Crystal & System & Theory & Volume per cation site (TS) [Å3] & c/a (TS) & Calculated band gap (at the transition state) [eV] \\
\hline
wurtzite ZnO with Ca on 8.33% of the cation sites & (0001) film at 0% biaxial strain, one quasi-random Zn44Ca4O48 cell, uniform polarization reversal through the layered hexagonal structure & r²SCAN+rVV10 & 22.50 & 1.484 & 1.69 \\